We ran DD-RSH-CAM on molybdenum-site gold (Au<sub>Mo</sub>) in 2H-MoS<sub>2</sub> and found that its E<sub>ZPL</sub> (electron capture, initial charge 0) is 0.78 eV, its Franck–Condon shift for electron capture at charge 0 is 0.04 eV, its emission peak energy for radiative electron capture in charge state 0 is 0.74 eV and its luminescence band width at room temperature for capture of an electron by the defect with charge 0 is 0.11 eV.
We ran DD-RSH-CAM on nitrogen-site chlorine (Cl<sub>N</sub>) in hexagonal BN (remark: a charge may not be stable) and found that its E<sub>ZPL</sub> (electron capture, initial charge +1) is 3.63 eV, its Franck–Condon shift for electron capture at charge +1 is 1.62 eV, its avg. phonon energy (e⁻ capture at q = +1) is 61 meV, its lower bound to the Huang-Rhys S factor for electron capture at a centre in charge state +1 is 26.5, its classical energy barrier to non-radiative electron capture by the defect in charge state +1 is 0.63 eV and its emission peak energy for radiative electron capture in charge state +1 is 2.01 eV.